Simulation summary

Hf2ZrSnSe4S4 (C2/m)
functional: SOGGA
remark: doubtful: it includes the strain energy of another functional's geometry
Hf2ZrSnSe8–Hf2ZrSnS8 mixing energy (C2/m endmembers as reference): 8.199 meV atom⁻¹

hexagonal HgZnSSe (P6_3mc)
functional: DFT-r2SCAN
average electron effective mass: 0.07 m_e

tetragonal Bi2O2Se (I4/mmm)
functional: DFT-PBEsol
calculated bandgap: 0.44 eV

rhombohedral GeBi2S2Te2 (R3m)
functional: r²SCAN+rVV10
average volume per atom: 28.4 Å³ per atom